DFT results

| compound | space group | functional | remark | result |
|---|---|---|---|---|
| KGdRu<sub>3</sub>GeSi<sub>2</sub> | P4/nmm | r2SCAN | the magnetic order is undecided | largest atomic moment 7.06 μB; magnetisation 0.47 T; size of the spin polarisation at Fermi level 19 %; lead of parallel spins over the best other order 2.3 meV per magnetic atom |
| Ba<sub>4</sub>CaLaFe<sub>6</sub>O<sub>16</sub> | P1 | r²SCAN+U | the magnetic order is undecided | largest atomic moment 3.85 μB; magnetisation 0.00 T; size of the spin polarisation at Fermi level 6 %; lead of parallel spins over the best other order -155 meV per magnetic atom |
| Mg<sub>13</sub>Ni<sub>4</sub>VO<sub>18</sub> | P4/nmm | r²SCAN+U | the magnetic order is undecided | largest atomic moment 2.23 μB; magnetisation 0.00 T; lead of parallel spins over the best other order -35 meV per magnetic atom |
| MnSiN2 | Pna21 | r2SCAN | - | largest atomic moment 3.87 μB; magnetisation 0.00 T; lead of parallel spins over the best other order -264 meV per magnetic atom |
| Zn16Ti15WO48 | R3 | r²SCANh | the magnetic order is undecided | largest atomic moment 0.65 μB; magnetisation 0.03 T |
| FeCoSn<sub>2</sub> | P2/m | r2SCAN | - | largest atomic moment 2.83 μB; magnetisation 0.00 T; size of the spin polarisation at Fermi level 0.00 %; lead of parallel spins over the best other order -23 meV per magnetic atom |
| MnIr<sub>2</sub> | I4/mmm | r2SCAN | - | largest atomic moment 3.40 μB; magnetisation 0.00 T; size of the spin polarisation at Fermi level 0.00 %; lead of parallel spins over the best other order -207 meV per magnetic atom |
| LiSr7Cu16O24 | Pmm2 | r²SCAN+U | - | largest atomic moment 0.59 μB; magnetisation 0.01 T; size of the spin polarisation at Fermi level 19 % |